wurtzite AlN (P63mc), Li on Al's site next to S on N's site, charge 0, spin 1/2, about Cs symmetry, nucleus: N with 4 Al at 1.89 to 1.90 Å, 2.88 Å from the atom with the most spin / r²SCAN on HSE06 geometries (remark: in a test radical the isotropic part was over 25% off the all-electron value) / isotropic ¹⁴N hyperfine coupling a: 3.25 MHz / axial ¹⁴N hyperfine coupling b (A∥ = a + 2b): 2.32 MHz